Simulation summary

Within TASK on r²SCAN+rVV10 geometries, 2H-phase WSe2 (P63/mmc) with 6.25% substitution of Sb for Se (dopant density 2.0×10²¹ cm⁻³) (layered bulk crystal, periodic neutral dopants, pristine r2SCAN+rVV10 cell, no SOC) (remark: not checked against measurements) is found to have a ratio of free-hole concentration to dopant concentration of 1. Within HSE06 on r²SCAN geometries, BP (space group F-43m) doped with Si to 1.3×10²¹ cm⁻³ (3.12% substitution of P) (periodically doped with neutral impurities, r2SCAN cell parameters from before doping, excluding SOC) (remark: not checked against measurements) is found to have a ratio of free-hole concentration to dopant concentration of 1 and a calculated E_C − E_V of the undoped host of 1.961 eV. Within TASK on r²SCAN geometries, magnesium-doped GaSb (F-43m) with a dopant concentration of 2.7×10²⁰ atoms/cm³ (1.56% of the gallium replaced) (neutral dopants in a periodic supercell, lattice constants fixed at the undoped r2SCAN+rVV10 values, without SOC) (remark: not checked against measurements) is found to have a ratio of free-hole concentration to dopant concentration of 1.